According to HSE06, a two-dimensional structure of rhombohedral Sb₂S₃ [R-3m] (3 layers) has an EA of 5.04 eV.
According to PBEsol, hexagonal AlVC₂ [P6₃mc] (remark: doubtful) has a static dielectric constant of 30.7.
According to PBE, monoclinic ordered Hf₀.₅Zr₀.₅Se₁.₅Te₀.₅ [Pm] (remark: doubtful: it includes the strain energy of another functional's geometry) has a formation energy of -1.21 eV per atom.
At the vdW-DF2 level, a two-dimensional structure of monoclinic Ni₃Cl₅Br [Cm] (2 layers) shows a net magnetization of 0.67 Bohr magnetons per atom.
At the PBE level, the (100) surface plane of orthorhombic ordered Ga₀.₆Al₀.₄P₀.₄As₀.₆ [Imm2] (4.0 Å film) shows an E_surf of 0.54 J/m^2.
At the PBE level, the (10-10) surface of TaN [P-62m] (10.6 Å film) shows a density of states within about 0.2 eV of the Fermi energy of 0.444 states/eV per atom.
At the WC level, the (11-20) surface plane of CuPt-ordered GaP₀.₅As₀.₅ [R3m] (4.0 Å film) shows an ionization energy of 5.43 eV.
According to r2SCAN, the (110) surface plane of zinc blende GaAs (10.2 Å film) has an EA of 4.08 eV. Experiment gives it an electron affinity of 4.07 eV (single crystal, (110) face, photoelectric threshold minus gap).
According to PBE, a neutral Si vacancy in MoGeSi [I4mm] (27-atom cell) has an average outward breathing displacement of the defect's nearest neighbours of -0.002 Å and a maximum displacement of a host atom from its unrelaxed position of 0.192 Å.
At the PBEsol level, S-site Br (site 1 of 3) in triclinic ordered Sn₀.₅Ge₀.₅S₁.₅Se₀.₅ [P1] (1 in 18) shows a total spin magnetic moment of the cell of 1 μB and a maximum atom-resolved spin moment of 0.142 μB.
At the r2SCAN level, O-site As (site 1 of 6) in monoclinic LaGd₃O₆ [Pm] (1 in 18) (remark: doubtful: it includes the strain energy of another functional's geometry) shows a substitution energy E_sub of 6.25 eV.
According to PBE, orthorhombic Cd₃SSeTe [Imm2] has a volume per atom of 30.5 Å³/atom.
At the SevenNet-0 (machine-learned potential) level, a neutral Fe-on-Pt antisite in L10 FePt [P4/mmm] (under +1.6% of biaxial strain in the (001) plane, 32-atom cell, Fe-rich) shows an energy of formation of 0.86 eV.
At the PBE level, a neutral Ge-on-Se antisite (site 1 of 4) in Hg4SnGeSe8 [C2] (28-atom cell) shows an average outward breathing displacement of the defect's nearest neighbours of -0.258 Å and a maximum displacement of a host atom from its unrelaxed position of 1.373 Å.
According to r²SCAN+rVV10, the (11-20) surface plane of Bi-I (9.2 Å film) (remark: doubtful: it includes the strain energy of another functional's geometry) has an E_surf of 0.48 J/m^2. Experimentally, Bi (phase not stated) has a mean surface energy of 0.55 J/m² (523 K).
According to PBEsol, tetragonal CdAlGaSe₄ [I-4] has a polycrystalline shear wave velocity of 2.032 km/s and a θD^el of 229.5 K.
According to MACE-MPA-0 (machine-learned potential), Re2WMoO12 [P4mm] has a K0 of 171 GPa.
At the LDA level, the (111) surface plane of fluorite-type PtSn₂ (7.6 Å film) shows a density of states within about 0.2 eV of the Fermi energy of 0.500 states/eV per atom.
According to PBEsol+D3(BJ), a neutral As vacancy (site 1 of 4) in Ga5PAs4 [Cm] (30-atom cell) (remark: doubtful) has a total spin magnetic moment of the cell of 0.068 μB and a maximum atom-resolved spin moment of 0.006 μB.
According to rVV10, a two-dimensional structure of monoclinic W₂CrMoO₁₂ [Cm] (2 layers) (remark: doubtful) has an average nearest-neighbor distance of 1.749 Å, a separation of the outermost nuclei along the surface normal of 13.62 Å and a mean layer spacing of 7.222 Å.
At the rVV10 level, monoclinic ZrPtSb₂Br₂ [Pm] shows a mean layer spacing of 7.191 Å.
According to MACE-MPA-0 (machine-learned potential), monoclinic ordered Sb₂Se₁.₅Te₁.₅ [C2/m] has a K0 of 15 GPa.
According to PBEsol, the (110) surface of InBi [F-43m] (11.9 Å film) has an electron work function of 4.12 eV.
At the PBEsol level, a (100)-oriented film of ordered Ti₀.₅Zr₀.₅ (about 8 Å thick ({11-20} on the underlying hexagonal axes), with V for the outermost Ti) shows a net magnetization of 0.34 Bohr magnetons per atom.
At the PBEsol level, orthorhombic La₂YNbO₇ [Ama2] shows a computed VBM–CBM gap of 2.96 eV.
At the PBEsol level, the (100) surface plane of orthorhombic ordered Sn₀.₅Ge₀.₅ [Pmm2] (15.3 Å film, hydrogen-capped) shows a density of states within about 0.2 eV of the Fermi energy of 0.013 states/eV per atom.
According to PBEsol, cubic NiAg [Pm-3m] has a lattice parameter a of 2.996 Å, a volumetric mass density of 10.29 g/cm3, an average nearest-neighbor distance of 2.595 Å and a shortest interatomic distance of 2.595 Å.
At the PBE level, tetragonal MnFeNi₂ [I-4m2] shows a formation energy of 0.01 eV per atom.
At the PBE level, Te-site P (site 3 of 6) in rhombohedral Hg₆ZnSeTe₆ [R3m] (16.7% P) shows a lattice parameter a of 4.502 Å, an average nearest-neighbor distance at the 4-coordinate dopant site of 2.583 Å and a relative change in volume per atom of -4.979 %.
At the PBEsol level, CoNiZrTiO6 [R3] shows a net magnetization of 0.50 Bohr magnetons per atom.
At the PBEsol+D3(BJ) level, In-site Hg in zinc blende InP [F-43m] (1 in 16) (remark: doubtful: it includes the strain energy of another functional's geometry) shows a substitution energy E_sub of 1.27 eV.
According to revPBE+D3(BJ), the (11-20) surface plane of trigonal ZnSiN₂ [P3m1] (7.6 Å film) (remark: doubtful: it includes the strain energy of another functional's geometry) has an E_surf of 1.59 J/m^2.